Simulation summary

formula; case; theory; bond length of the newly formed Zn–Cl bond in the product state [angstrom]
bare zinc-blende ZnS(110); "etch step *Zn + *SH + HCl(g) → *Zn-Cl + H2S(g) (HCl turning SH into H2S; once the site has reacted with 1 HCl), 1.22 nm² supercell"; r²SCAN+rVV10; 2.19